Simulation summary

a free-standing (010) film of 6 cation layers cut from polar orthorhombic (Pca21) ZrO2, polar axis c, 2×1 cell, bare, doped with 1 La for Zr and 1 interstitial H per 54 Å² cell, dopants in the middle layers / LDA on r²SCAN+rVV10 geometries (remark: not checked against measurements; the doped film is only metastable) / solution energy (taking up hexagonal La2O3 and H2O and giving off monoclinic ZrO2): -0.706 eV per La / magnitude of the change on doping in the vacuum-level step: 0.52 eV
V,N-codoped polar orthorhombic ZrO<sub>2</sub> (Pca2₁) with V on 6.25% of cation sites and N on 3.12% of anion sites, mechanically free, single Zr<sub>30</sub>V<sub>2</sub>O<sub>62</sub>N<sub>2</sub> SQS, monodomain, long axis as 1, polarization as 3, sign of P taken from the fluorite reference / DFT (LDA) (remark: not checked against measurements) / elastic constant C44: 76 GPa / elastic constant C55: 67 GPa / elastic constant C66: 115 GPa